DFT results

monoclinic (P21/c) Hf0.75Zr0.25O2 with Ti on 3.12% of the cation sites, stress-free, one quasi-random Hf23Zr8TiO64 cell | GGA-PBEsol (remark: not checked against measurements) | shortest edge of the pseudocubic cell 5.097 Å | middle edge of the pseudocubic cell 5.174 Å | longest edge of the pseudocubic cell 5.275 Å
gas-phase reaction between WOF4 and SiH3 yielding WOF3 and SiH3F by abstraction | PW6B95-D3(BJ)//ωB97X-D3(BJ) (remark: the same calculation in ωB97M-V missed its lab check on transition metals' reaction enthalpies; strong spin-orbit coupling is left out) | reaction enthalpy at 298 K -89.8 kJ/mol
an extra Ru atom in amorphous Ge2As3Se5, mean over cells' lowest sites | r2SCAN+rVV10 on r2SCAN geometries (remark: not checked against measurements; a learned potential made the glass; the guest binds to a flaw of the glass in some cells) | transition level above valence band (+1/0) 0.26 eV | transition level above valence band (0/-1) 0.90 eV
interstitial H in amorphous In-Ga-O with an In/Ga atomic ratio of 1/1, mean over samples, Fermi level at the conduction band minimum, against ½H2 | r²SCAN (remark: a learned potential made the glass; the activation energy is too high, to judge by measurements) | lowest formation energy plus long-range migration barrier (charge +1) 0.10 eV